Calculations on Al4PAs3 (No. 25) ((001) in-plane biaxial strain of +2%) with DFT (PBEsol) yield a cell volume per atom of 22.7 Å3/atom.